Formula & Symmetry & Case & Method & Result \\
\hline
hexagonal Nb1 Si2 & P6₂22, hexagonal & iron at the niobium position (Fe_Nb) & r2SCAN meta-GGA & Fe Bader charge 0.25 e; Fe magnetic moment 2.20 μB; relaxation volume ΔV_rel -6.2 Å³; nearest Fe–Si separation 2.55 angstrom; nearest Fe–Nb separation 3.25 angstrom \\
hexagonal C1 W1 & P6̄m2, hexagonal & iron diffusion via vacancies, substituting for C, as a complex with a vacant C site & r2SCAN meta-GGA & Bader charge on Fe in the most stable configuration -0.70 e; Fe magnetic moment in the lowest-energy configuration 0 μB; ΔV_rel (ground state) 7.8 Å³; shortest Fe-C distance in the lowest-energy state 2.05 angstrom; shortest Fe-W distance in the lowest-energy state 2.18 angstrom \\